Calculations on the (130) surface of V4GaC2 (Cmcm) with DFT (r2SCAN) yield a molecular H2O adsorption energy (DFT, r2SCAN) of -0.85 eV.
Calculations on Pt2Te3 (No. 166) with r²SCAN+rVV10 yield a compression modulus of 64 GPa.
Calculations on Co3Fe2Th (No. 65) with DFT (r2SCAN) yield a compression modulus of 138 GPa.
With hybrid DFT (HSE06), we obtain for CdCu2SiS4 (No. 7) a calculated band-gap energy of 2.54 eV. Experimentally, CdCu2SiS4 (wurtz-stannite, Pmn21) has a band gap of 2.45 eV (300 K, indirect).
Calculations on kochkarite (PbBi4Te7) (P-3m1) with HSE06+D3 yield a calculated band-gap energy of 0.68 eV. Experimentally, PbBi4Te7 (P-3m1) has a band gap of 0.2 eV.
Calculations on Nb2SrKO6 (No. 123) with DFT (r2SCAN) (remark: 53% if the elements aren't told apart) yield a fraction of the Wulff shape covered by the predominant {hkl} family of 43 %.
Calculations on Ca2O2F2 (No. 12) with hybrid DFT (HSE06) yield a calculated minimum direct band gap of 6.29 eV.
Calculations on the (110) surface of zinc blende MgSe with HSE06, as a correction to r²SCAN+rVV10 yield an ionisation potential at the HSE06 level of 6.89 eV and a HSE06 electron affinity of the most stable surface of 3.22 eV.
With DFT (r2SCAN), we obtain for CuPd6Sb (No. 225) a net magnetization of 0.00 μ_B/atom.
Calculations on ScAlCO (R-3m) with an optimally tuned hybrid yield a calculated band-gap energy of 1.18 eV.
With hybrid DFT (HSE06), we obtain for Ir2CaO6 (No. 162) an average volume per atom of 12.9 Å³ per atom.
With DFT (r2SCAN), we obtain for the (001) surface of CuGe2As3 (No. 9) (remark: on the As side of (001), next to As) a r²SCAN barrier height Eb for dissociative chemisorption of gaseous H2 of 0.449 eV, an adsorption energy ΔE_ads of H2 dissociated into neighboring fragments, calculated with r2SCAN of -1.03 eV and a transition-state (TS) energy for H2 splitting at the r2SCAN level of 0.45 eV.